At the r2SCAN+rVV10 level, orthorhombic rubidium silver tantalum telluride (Rb2AgTaTe4) [Fddd] shows a volume of 37.9 Å³ per atom.
According to HSE06+D3, tetragonal silver bismuth chromium oxide (AgBiCr2O8) [I-4] has a calculated energy band gap of 2.68 eV.